VNbCN (C2/m), at 9 GPa / PBEsol+DMFT / maximum PM-phase persistent d-shell moment: 0.159 Bohr magnetons / max. instantaneous d moment: 1.766 Bohr magnetons / quasi-particle mass in units of the bare band mass: 1.234
Ba2CuO2ClBr (I4mm) / PBEsol+DMFT / maximum PM-phase persistent d-shell moment: 0.833 Bohr magnetons / max. instantaneous d moment: 0.931 Bohr magnetons
Zr4TiTaN6 (Amm2), +1% biaxial strain in the (100) plane / PBEsol+DMFT / maximum PM-phase persistent d-shell moment: 0.058 Bohr magnetons / max. instantaneous d moment: 1.420 Bohr magnetons / quasi-particle mass in units of the bare band mass: 1.037
IrCoZn2 (P4/mmm) / PBEsol+DMFT / maximum PM-phase persistent d-shell moment: 0.837 Bohr magnetons / max. instantaneous d moment: 1.510 Bohr magnetons / quasi-particle mass in units of the bare band mass: 2.397